Simulation summary

According to rev-vdW-DF2, the reaction Ir(acac)3* + O* → Ir(CH3C(O)CC(CH3)O)(acac)2* + OH* on Ir(111) precovered with 5.0 O per nm² (1.61 nm² cell, acac: acetylacetonate) (remark: this method missed its lab check on clean surfaces' barriers; the barrier may be too high, as the path starts above the reactants' lowest state; the clean surface was searched harder than the layer; the clean surface's cell may differ in width) has a ΔE_TS relative to the clean surface (gas-phase reference for both) of 0.40 eV.

At the LAK on r2SCAN geometries level, an O atom (bonded to 3 In and 1 Ga; 3.39 Å from the defect) at interstitial H (charge +1; as a hydroxyl; nearest metals In at 2.6 Å, Ga at 2.6 Å, In at 2.6 Å, Ga at 2.6 Å and In at 2.9 Å) in amorphous phase of In-Ga-Zn-O with 2:1:1 cation stoichiometry (remark: such values missed their lab check; a learned potential made the glass; includes a lasting rearrangement of the glass) shows a ¹⁷O quadrupole coupling C_Q (eQV_zz/h) of 2.11 MHz.

According to PBE0-D3(BJ) on r2SCAN+rVV10 geometries, one NH3 molecule in amorphous SiO2 of low density (at one cell's lowest site, centred 2.45 Å from the nearest atom of the undisturbed glass, closest contact N to Si 2.00 Å) (remark: not checked against measurements; the glass is a bond-switching model) has a solution energy (relative to the free gas, negative if bound) of -0.98 eV.

At the PBEsol on r2SCAN+rVV10 geometries level, an O-site vacancy at the (010)-plane 180° domain wall in Pca2₁ orthorhombic Hf₀.₅Zr₀.₅O₂ (tetragonal displacement pattern kept, polar layers unshifted, cations ordered on alternate (001) planes, 0 charge state, defect at (x, y, z) = (0.25, 0.25, 0.25) of the nonpolar parent cell, 4-fold O site, areal defect density 1/(53 Å²) on the wall) (remark: not checked against measurements) shows an E_bind (defect–wall, positive when attractive) of -0.003 eV and an absolute value of the defect energy difference between the two domains of 0.030 eV.

At the PBEsol + a wind-force scattering model level, the migration of a lattice Al atom into a neighboring V_Al site in tetragonal Ru-Al compound Ru₂Al₃ (space group I4/mmm) (Al vacancy-mediated jump 2a→4e of the atom, jump length 2.77 Å, Δ(x, y, z) = (0, 0, -0.19) in units of the lattice vectors) (remark: the same calculation in r2SCAN missed its lab check; its sign is often wrong in transition metals) shows a wind effective valence times resistivity, K, with the current parallel to the atomic jump (negative sign for a wind force along the electron flow) of -81 micro-ohm cm.

At the optB88-vdW//rev-vdW-DF2 level, the reaction Ru(C6H6)(chd)* → Ru(chd)* + C6H6* on Ru(0001) precovered with 7.5 NH per nm² (1.59 nm² cell, chd: 1,3-cyclohexadiene) (remark: the same calculation in rev-vdW-DF2 missed its lab check on clean surfaces' barriers; the path may rise further; only an estimate, as no saddle converged) shows an E_TS − E_IS, with the adsorbed reactant as initial state of 1.38 eV and a saddle-point energy with respect to the gaseous reactant of 0.33 eV.

According to r2SCAN on r2SCAN+rVV10 geometries, a surface Mo atom (bonded to O and 10 Mo, and to N of the adsorbate; 1.1 Å below the adsorbate-free surface's top heavy atom; one of 2 alike) beside intact adsorbed N2H4 on Mo(110), with half a layer of O in threefold hollows (2×1) (coverage 0.89 per nm²) has a Bader atomic charge q(Mo) in the electronic ground state of 0.45 e, a Bader charge on core-ionised Mo, counting the hole's positive charge of 0.01 e and an initial-state ΔBE(Mo 3d5/2) range across like atoms (max − min) of 0.09 eV.

At the ωB97M-V//ωB97X-D3(BJ) level, the gas-phase dissociative electron attachment e⁻ + NiCpF → NiCp + F⁻ (remark: not checked against measurements) shows a 0 K thermochemical threshold energy of 1.78 eV.

According to r2SCAN, O interstitial in amorphous In-Zn-O (In:Zn = 1:1) (site whose q = 0 relaxed structure is a peroxide, cation distances 2.12 Å (Zn) and 2.19 Å (In) for one O, 2.25, 2.34 and 2.55 Å (all In) for the other) (remark: a learned potential made the glass; not checked against measurements, and a related check on crystals missed; a single hole may be bound too weakly; one site in one model; includes a lasting rearrangement of the glass) has an effective electron–electron correlation energy U of -0.56 eV.

At the PBEsol on r2SCAN+rVV10 geometries level, a 180° domain wall on the (010) plane of Pca2_1 Hf₀.₉₆₄Y₀.₀₁₈Nb₀.₀₁₈O₂ (Pbca-type wall with reversal of the tetragonal pattern, polar layer facing polar layer, one random supercell of 168 sites) (remark: not checked against measurements; its three steps pass no Y) shows a mean barrier for the wall to move one step, held flat (with oxygen crossing the cation plane) of 271 mJ/m².

At the rev-vdW-DF2 level, a parallel bilayer of SnS2 on HfS2 in AbC CaB stacking (bottom-up stacking notation, uppercase anions, strained into a commensurate 1×1 cell) (remark: not checked against measurements; sensitive to the choice of valence shells) shows an E − E(AbC AbC) of 75.20 meV per unit cell and an interlayer gap Δz between the interfacial atomic planes of 3.565 Å.

According to r2SCAN-D4//ωB97X-D3(BJ), the gas-phase reaction SiCl(CH3)3 + SiH(NH2)3 → SiH(CH3)3 + SiCl(NH2)3 (second reactant: a molecular model of a hydride on nitride; surface modeled: silicon nitride) (remark: not checked against measurements) has a heat of reaction ΔH at 298 K of -2.5 kJ mol⁻¹.

According to B2GP-PLYP-D3(BJ)//ωB97X-D3(BJ), the formation of the ZrO(OH)⁺/OH⁻ ion pair in electron collisions with free ZrO(OH)₂ molecules (remark: not checked against measurements) has a 0 K thermochemical threshold energy of 10.16 eV.

According to LAK, tetragonal lithium rhodium silicide LiRh₂Si₂ (space group P4/mbm) (after r2SCAN structural relaxation) has an average carrier speed at the Fermi level of 7.13 ×10⁵ m/s.

According to r2SCAN+rVV10, wurtzite Al₀.₇₅Sc₀.₂₅N alloyed with La at 16.7% of the cation sites (uniform switching path through layered-hexagonal, (0001) film, ε_biax = +1%, one quasirandom Al₂₈Sc₁₂La₈N₄₈ cell) has a mean distance moved by the anions relative to the cations of 1.055 Å and an effective charge of an anion over its travel of -3.01 e.

At the LDA on r2SCAN geometries level, shear displacement of 1/6[112̄] across the (111) slip plane in cubic indium arsenide InAs (space group F4̄3m) (glide-set plane, p-type with a carrier density of 10×10²⁰ cm^-3) (remark: not checked against measurements) shows an unstable stacking fault energy γ_usf with relaxation only normal to the slip plane of 910 mJ/m² and a generalized stacking fault energy (GSFE) at the end of the slip path, relaxed only normal to the fault plane of 33.4 mJ/m².

According to r2SCAN+rVV10, a free-standing (100) film of 12 cation layers cut from polar orthorhombic (Pca21) HfO2 (polar axis c, bare) (remark: not checked against measurements) has a layer-averaged cation Bader charge (cation layer 1 from the surface, mean of top and bottom) of 2.58 e, a layer-averaged cation Bader charge (cation layer 2 from the surface, mean of top and bottom) of 2.65 e, a layer-averaged cation Bader charge (cation layer 3 from the surface, mean of top and bottom) of 2.66 e, a layer-averaged cation Bader charge (cation layer 4 from the surface, mean of top and bottom) of 2.66 e, a layer-averaged cation Bader charge (cation layer 5 from the surface, mean of top and bottom) of 2.66 e and a layer-averaged cation Bader charge (cation layer 6 from the surface, mean of top and bottom) of 2.66 e.

According to optB88-vdW//r2SCAN+rVV10, the reaction O-H* + HfCpCl3 → O-HfCl3* + CpH (HfCpCl3 = trichloro(cyclopentadienyl)hafnium) on hydroxylated m-ZrO₂(1̄11) with 4.5 × 10¹⁴ bridging OH/cm² (1.33 nm² of surface per supercell) (remark: r2SCAN+rVV10 missed its lab check on barriers; a higher saddle may lie on the way; includes a rearrangement of the surface) has an activation barrier from the adsorbed state of 0.99 eV.

At the DD-r2SCAN level, Si_N in beta-Si₃N₄ (lowest-energy configuration for each charge state) (remark: not checked against measurements) shows a relaxation volume in charge state +1 with the Fermi level at the valence band maximum of 15.3 Å^3, a V_rel (q = +1, E_F = CBM) of 17.6 Å^3, a rate of change of the formation energy with equibiaxial tensile strain in (001), charge +1, Fermi level at the top of the valence band of -695 meV/% and a linear coefficient of E_f(ε) for uniaxial stress in the [100] direction, ε > 0 in tension, charge state +1, ε_F at the VBM of -200 meV/%.

At the harmonic transition-state theory on rev-vdW-DF2 level, the elementary step NHN* + * → N₂* + H* on Rh(111) (remark: this method missed its lab check on barriers; the saddle is mainly another motion than the bond's breaking) shows a log10(k_f/s⁻¹) at 200 °C of 7.1, a log10(k_f/s⁻¹) at 300 °C of 8.3, a log10(k_f/s⁻¹) at 400 °C of 9.2 and a log10 of the backward rate constant in site⁻¹ s⁻¹ at 300 °C and unit coverages of -3.0.

According to HSE06, L10 TiGa (remark: not checked against measurements) has a (ρ₀λ)_a, constant mean free path of 9.11 ×10⁻¹⁶ Ω m², a (ρ₀λ)_c, constant mean free path of 13.1 ×10⁻¹⁶ Ω m² and a product of bulk resistivity and electron mean free path, averaged over current directions, with constant mean free path of 10.1 ×10⁻¹⁶ Ω m².

According to r2SCAN+rVV10, a free-standing (011) film of 8 cation layers cut from monoclinic (P21/c) Hf0.5Zr0.5O2 (Hf and Zr in alternate planes, with 1 H2O taken up on each face per 38 Å² cell) (remark: not checked against measurements) has a Δd_1,2/d_bulk (cation layers counted from the surface, average of both surfaces) of -8.1 %, a Δd_2,3/d_bulk (cation layers counted from the surface, average of both surfaces) of 2.8 %, a Δd_3,4/d_bulk (cation layers counted from the surface, average of both surfaces) of -1.4 % and a Δd_4,5/d_bulk (cation layers counted from the surface, average of both surfaces) of 0.9 %.

At the DD-PBE0 on HSE06 geometries level, the V_C–V_Si complex in 4H-SiC (4H polytype, charge +1, spin 3/2, on the hexagonal site of C and the hexagonal site of Si, about C3v symmetry, nucleus: Si with 3 C at 1.86 to 1.87 Å, 3.27 Å from the atom with the most spin, mean of 3 alike) (remark: a state with opposed spins is lower; not HSE06's ground state) shows a N↑ − N↓ in the atom's Voronoi cell of 0.013 electrons.

According to scalar-relativistic r2SCAN, the sodium–strontium neutral-atom pair in isolation (lowest state found, referenced to the free atoms) (remark: not checked against measurements) has a potential energy of interaction with the atoms 1.8 Å apart of 6.136 eV, a potential energy of interaction with the atoms 2 Å apart of 3.671 eV, a potential energy of interaction with the atoms 2.2 Å apart of 2.345 eV, a potential energy of interaction with the atoms 2.4 Å apart of 1.556 eV, a potential energy of interaction with the atoms 2.6 Å apart of 0.985 eV and a potential energy of interaction with the atoms 2.8 Å apart of 0.483 eV.